double perovskite IrLaBa2O6 (R-3, No. 148) (biaxially strained by -1.2% in the (0001) plane) was studied in revPBE, where its mean density of states in a window of roughly ±0.2 eV centred on EF equals 0.373 states/eV per atom, its DOS spin polarization near EF equals -92.10 % and its highest spin magnetic moment among all atomic sites equals 1.153 μ_B.